First-principles data

Compound, Space group, Case, Functional, Remark, Result
Sc2SbSe, P-6m2, "As substituting for Sb, 1 in 12", r²SCAN+D3(BJ)-ATM, -, density of states within about 0.4 eV of the Fermi level 0.464 states/eV per atom
Ga3AlGe4Se4, "Pm, #6", -, r²SCAN+D3(BJ), -, mean distance from Ga to its 4 nearest neighbours 2.472 Å; mean distance from Al to its 4 nearest neighbours 2.452 Å
Zn2IrMgO6, "R3, #146", "neutral vacant Ir site (Va_{Ir}), 40-atom cell", r2SCAN, -, mean outward shift of the defect site's first shell of neighbours 0.232 Å; largest shift of a host atom 0.571 Å
RhRuLaAs2, "I-4m2, #119", "neutral vacant Rh site (Va_{Rh}), 25-atom cell", PBEsol, -, density of states within about 0.4 eV of the Fermi level 0.552 states/eV per atom
UB2C, "R-3m, #166", "substitutional N on the C site (N_{C}), 1 in 6", BEEF-vdW, doubtful: it includes the strain energy of another functional's geometry, substitution energy -0.95 eV
VZrSe4, "P2/m, #10", "substitutional As on the Se site (As_{Se}) (next to 1 V and 2 Zr), 12.5% As", LDA, -, density of states within about 0.4 eV of the Fermi level 0.542 states/eV per atom; spin polarisation near the Fermi level 39.65 %; net spin moment of the cell 1.071 μB; largest spin moment on one atom 1.319 μB
SmSeO3Cl, "Pnma, #62", "(010) face, 7.1 Å film", PBEsol, -, ionization potential 6.47 eV
PdTl2, I4/mcm, "(101) surface, 4.4 Å film", SG4, -, density of states within about 0.2 eV of the Fermi level 0.436 states/eV per atom